DFT results

[DFT-HSE06] 2H-molybdenum disulphide, P–vacancy defect pair (P_S–Va_S): magnetic moment (q = 0) = 1 μ_B, magnetic moment (q = -1) = 0 μ_B
[DFT-HSE06] wurtzite GaN (P63mc), B on Ga's site next to C on N's site (remark: B_Ga–C_N(+3) has rearranged away from the named sites): magnetic moment (q = +3) = 0 μ_B
[DFT-HSE06] 4H-silicon carbide, Mg–H defect pair (Mg_Si–Hᵢ): magnetic moment (q = +1) = 2 μ_B, magnetic moment (q = 0) = 1 μ_B, magnetic moment (q = -1) = 0 μ_B
[DFT-HSE06] rutile (titanium dioxide), F–vacancy defect pair (F_O–Va_Ti) (remark: sensitive to the host's soft mode; F_O–v_Ti can rearrange into a lower defect): magnetic moment (q = -3) = 0 μ_B
[DFT-HSE06] beta-gallium(III) oxide (C2/m), Zr–H defect pair (Zr_Ga–Hᵢ): magnetic moment (q = +2) = 0 μ_B, magnetic moment (q = 0) = 0 μ_B
[DFT-HSE06] zircon-type hafnium silicate, La–vacancy defect pair (La_Hf–Va_O): magnetic moment (q = +2) = 1 μ_B, magnetic moment (q = +1) = 0 μ_B, magnetic moment (q = -1) = 0 μ_B, magnetic moment (q = -2) = 1 μ_B, magnetic moment (q = -3) = 0 μ_B
[DFT-HSE06] β-silicon nitride (P6₃/m), Al–H defect pair (Al_Si–Hᵢ): magnetic moment (q = 0) = 0 μ_B, magnetic moment (q = -2) = 0 μ_B
[DFT-HSE06] diamond cubic silicon, P–H defect pair (P_Si–Hᵢ): magnetic moment (q = +2) = 0 μ_B, magnetic moment (q = 0) = 0 μ_B
[DFT-HSE06] zinc-blende indium phosphide, C–Cd defect pair (C_P–Cd_In) (remark: C_P–Cd_In can rearrange into a lower defect): magnetic moment (q = -1) = 1 μ_B, magnetic moment (q = -2) = 0 μ_B
[DFT-HSE06] bixbyite In2O3 (Ia-3), Ga on In's site next to Ti on In's site: magnetic moment (q = +2) = 1 μ_B, magnetic moment (q = +1) = 0 μ_B
[DFT-HSE06] zinc-blende gallium arsenide (F4̄3m), N–S defect pair (N_As–S_As) (remark: the host may rearrange around N_As–S_As(-1)): magnetic moment (q = -1) = 0 μ_B
[DFT-HSE06] HZO (Pc), Ta–vacancy defect pair (Ta_Hf–Va_Hf), an ordered alloy: magnetic moment (q = -1) = 0 μ_B, magnetic moment (q = -3) = 0 μ_B
[DFT-HSE06] wurtzite aluminum nitride (P6₃mc), B–Ge defect pair (B_Al–Ge_Al): magnetic moment (q = +1) = 0 μ_B, magnetic moment (q = -1) = 0 μ_B
[DFT-HSE06] quartz (silica) (P3₂21), C–vacancy defect pair (C_O–Va_O) (remark: C_O–v_O(-2) has rearranged away from the named sites): magnetic moment (q = -2) = 0 μ_B
[DFT-HSE06] IGZO (P2/m), Ga–vacancy defect pair (Ga_Zn–Va_Zn), an ordered alloy (remark: the host may rearrange around Ga_Zn–v_Zn(+2); a lower state of Ga_Zn–v_Zn(+2) may be missing): magnetic moment (q = +2) = 1 μ_B
[DFT-HSE06] hafnia (Pca2₁), Sr–Ta defect pair (Sr_Hf–Ta_Hf) (remark: some electrons of Sr_Hf–Ta_Hf(-4) may be the host's own): magnetic moment (q = -4) = 1 μ_B
[DFT-HSE06] α-aluminum oxide (R3̄c), Ca–H defect pair (Ca_Al–Hᵢ): magnetic moment (q = 0) = 0 μ_B
[DFT-HSE06] h-boron nitride (P6₃/mmc), Be–vacancy defect pair (Be_B–Va_B) (remark: Be_B–v_B(-4) may not be converged; Be_B–v_B can rearrange into a lower defect): magnetic moment (q = -4) = 0 μ_B
[DFT-HSE06] monoclinic ZrO2 (P21/c), Ge on Zr's site next to Ta on Zr's site (remark: some electrons of Ge_Zr–Ta_Zr(-2) may be the host's own): magnetic moment (q = -2) = 1 μ_B
[DFT-HSE06] zinc-blende gallium phosphide, In on the Ga site (In_Ga): magnetic moment (q = 0) = 0 μ_B
[DFT-HSE06] zircon-type ZrSiO₄, N–P defect pair (N_O–P_Si) (remark: N_O–P_Si(+6) may not be converged): magnetic moment (q = +6) = 0 μ_B
[DFT-HSE06] diamond-cubic germanium (Fd3̄m), S-vacancy complex (S_Ge–Va_Ge): magnetic moment (q = +1) = 1 μ_B, magnetic moment (q = -1) = 1 μ_B, magnetic moment (q = -2) = 0 μ_B